First-principles data

| compound | symmetry | functional | density of states within about 0.2 eV of the Fermi level [states/eV per atom] | mean Fermi velocity [10⁵ m/s] |
|---|---|---|---|---|
| Nb | Im-3m | LAK | 1.495 | 5.573 |